{"compound": "Na4CrTi3S8", "space_group": "R3m", "method": "DFT-r2SCAN", "hole mass (in the ab plane) [m_e]": 2.5, "hole mass (along c) [m_e]": 5.6}